DFT results

Compound, Space group, Case, Theory, Energy of formation [eV]
LiBr (lithium bromide), I4/mmm, "neutral bromine vacancy, +2% biaxial (001) strain, 32-atom supercell, Br-rich conditions", GGA-PBEsol, 4.24